1. Zr2FeIn3 (space group P63/mmc), fixed Zr2FeAl3 cell: MACE-MPA-0 (machine-learned potential) second-order elastic constant C44 112.2 GPa, isotropic Poisson ratio (VRH) 0.325, longitudinal wave speed c_L in a polycrystal 6.270 km/s, transverse elastic wave velocity in the polycrystal 3.193 km/s, θ_D from elastic constants 418.1 K
2. SrMoW5S8 (space group P1), at a pressure of 15 GPa: DFT (LDA) N(E) within ~0.4 eV of E_F 0.435 states/eV per atom
3. GaSe (space group Fm-3m): hybrid DFT (HSE06) N(E) within ~0.2 eV of E_F 0.393 states/eV per atom, mean Fermi speed 10.05 10⁵ m/s
4. LaMoN2 (space group R-3m): DFT (PBEsol) calculated density 8.653 g/cc, average nearest-neighbor distance 2.254 Å, a-axis length 3.223 Å, c lattice constant 16.82 Å, average distance from the La site to its 12 nearest neighbors 2.870 Å
5. WNiP (space group P-62m): mBEEF N(E) within ~0.2 eV of E_F 0.682 states/eV per atom
6. Sr3AsClBr2 (space group P4/mmm), +1% biaxial (001) strain at constant perpendicular cell length: LC-ωPBE calculated energy gap 7.13 eV
7. Ta4Pd4AgAu3 (space group C2): DFT (r2SCAN) (remark: doubtful: it includes the strain energy of another functional's geometry) formation enthalpy -0.25 eV/atom
8. Hf4PdPtNi2Si4 (space group Pm): TPSS m_e* 0.77 mₑ
9. Mo5Ru2 (space group C2/m): hybrid DFT (HSE06) N(E) within ~0.2 eV of E_F 0.621 states/eV per atom
10. PbNb6O16 (space group Amm2): DFT (PBEsol) formation enthalpy -2.59 eV/atom
11. MnAl6 (space group Cmcm), uniaxially strained by -0.8% along [010]: PET-OMat-S (machine-learned potential) total energy per atom referenced to zero strain 0.471 meV atom⁻¹, axial stress under uniaxial loading (tensile positive) -1.209 GPa
12. CoSn2 (space group I4/mcm), uniaxially strained by -1.5% along [001]: MACE-MPA-0 (machine-learned potential) total energy per atom referenced to zero strain 1.918 meV atom⁻¹, axial stress under uniaxial loading (tensile positive) -2.232 GPa
13. TaHf2Cr4Mo (space group Pmmm): MACE-MPA-0 (machine-learned potential) (remark: without LO-TO splitting) maximum zone-center phonon frequency (no LO-TO splitting) 214 1/cm
14. Sr6CTeCl6 (space group P4/mmm), on the lattice of Ca6CTeCl6: hybrid DFT (HSE06) calculated energy gap 0.00 eV
15. Mo3SiC (space group Cmcm): DFT (PBEsol) N(E) within ~0.2 eV of E_F 0.685 states/eV per atom
16. ZrInAl2 (space group P4/mmm): MACE-MPA-0 (machine-learned potential) atomic volume 18.9 Å³/atom
17. V2AlN (space group P63/mmc), fixed Ti2AlN cell: PBEsol+DMFT largest screened d-shell local moment in the paramagnetic phase 0.336 μ_B, maximum instantaneous local moment of a d shell 1.897 μ_B, quasiparticle mass enhancement factor m*/m_b 1.413
18. CoAg (space group R-3m): EAM (force field) atomic volume 14.3 Å³/atom
19. C5H3I2N (space group Fmm2), uniaxially strained by +1.5% along [100]: r2SCAN+D3(BJ) direction-averaged hole mass m_h (harmonic mean) 1.036 mₑ, total energy per atom referenced to zero strain 0.159 meV atom⁻¹, axial stress under uniaxial loading (tensile positive) 0.206 GPa
20. MgVF5 (space group C2/c): DFT (r2SCAN) net spin moment 0.29 Bohr magnetons per atom
21. Ti2HfVN4 (space group R3m), +3% isotropic strain within the (0001) plane: DFT (PBEsol) atomic volume 10.0 Å³/atom
22. Ta3NbFe4Co4Ga4 (space group P-43m), at a pressure of 2 GPa: DFT (r2SCAN) net spin moment 0.25 Bohr magnetons per atom
23. Nb3W2Mo3 (space group Immm), -1% biaxial strain in the (001) plane: DFT (PBEsol) N(E) within ~0.2 eV of E_F 0.461 states/eV per atom, total energy per atom referenced to zero strain 4.273 meV atom⁻¹, ⟨σ_∥⟩ (tension positive) -4.453 GPa
24. K3InH2F4 (space group C2/m): TM (remark: doubtful: it includes the strain energy of another functional's geometry) formation enthalpy -1.97 eV/atom
25. CsPo (space group Pbam), +2% isotropic strain within the (001) plane: TASK m_e* 1.29 mₑ
26. KTlI2 (space group R-3m), at a pressure of 8 GPa: N12 m_e* 0.73 mₑ
27. Au4Zn5 (space group I4/mmm): PET-OMat-S (machine-learned potential) formation enthalpy -0.17 eV/atom
28. MgCu2TiS4 (space group I-4): DFT (r2SCAN) (remark: doubtful) m_e* 1.47 mₑ
29. MgCdZn2O4 (space group Pm), +2% biaxial (010) strain at constant perpendicular cell length: DFT (PBEsol) (remark: doubtful) n_∞ (orientational average) 2.316
30. Al4Ir3RhCo2 (space group Amm2): DFT (PBEsol) atomic volume 12.7 Å³/atom
31. SnGe2STe2 (space group P-3m1): DFT (r2SCAN) atomic volume 25.8 Å³/atom
32. GaAl3P2Sb2 (space group Amm2): DFT (PBEsol) atomic volume 24.4 Å³/atom